Calculated properties

CuAl, slab model of the (110) surface, thickness of about 8 Å, with substitution of the outermost Al by Ir | MS2 | DOS near E_F (about ±0.2 eV): 0.503 states/eV per atom
AlIr [R-3m], (11-20) surface, 5.6 Å film | r²SCAN (remark: doubtful) | DOS near E_F (about ±0.2 eV): 0.843 states/eV per atom
B2 AlNi (1 1 0) [Pm-3m], 6.1 Å thick layer | GGA-PBE | DOS near E_F (about ±0.2 eV): 0.535 states/eV per atom
marcasite-type NiSb2 (0 1 0), 6.3 Å thick layer | DFT-LDA | DOS near E_F (about ±0.2 eV): 0.880 states/eV per atom
HfTiSe2Te2 [Pm], sheet, 2 layers | DFT-LDA | DOS near E_F (about ±0.2 eV): 0.305 states/eV per atom
Pd2As [P-62m], (10-10) surface, 11.6 Å film | GGA-PBEsol | DOS near E_F (about ±0.2 eV): 0.470 states/eV per atom
L10 PdPt [P4/mmm], (101) surface, 4.6 Å film | GGA-PBEsol | DOS near E_F (about ±0.2 eV): 2.152 states/eV per atom
ZnSiPAs (11-20) [R3m], 9.7 Å thick layer | MS2 | DOS near E_F (about ±0.2 eV): 0.215 states/eV per atom
Cu2Co3 (0 0 1) [Immm], 18.2 Å thick layer | GGA-PBE | DOS near E_F (about ±0.2 eV): 1.086 states/eV per atom | spin polarization near the Fermi level: -64.85 % | largest single-site spin moment (m_max): 1.761 μB
MnP-type NiSi (0 0 1) [Pnma], 8.3 Å thick layer | GGA-PBE | DOS near E_F (about ±0.2 eV): 0.438 states/eV per atom
WNi, slab model of the (110) surface, thickness of about 9 Å, with substitution of the outermost W by Ru | GGA-PBEsol | DOS near E_F (about ±0.2 eV): 1.061 states/eV per atom
Ag [R-3m] | SCC-DFTB (tight binding) | DOS near E_F (about ±0.2 eV): 0.348 states/eV per atom | average Fermi velocity: 11.07 10⁵ m/s
BaSi (1 0 0) [Cmcm], 9.9 Å thick layer | GGA-PBE | DOS near E_F (about ±0.2 eV): 0.703 states/eV per atom
AlCuNi [I4mm] | GGA-PBE | DOS near E_F (about ±0.2 eV): 0.442 states/eV per atom | average Fermi velocity: 6.671 10⁵ m/s
MnRhP4 [P2/m], (110) surface, 7.3 Å film | GGA-PBE (remark: doubtful) | DOS near E_F (about ±0.2 eV): 0.629 states/eV per atom
NbTaAsP (1 0 0) [Imm2], 10.0 Å thick layer | GGA-PBE | DOS near E_F (about ±0.2 eV): 0.527 states/eV per atom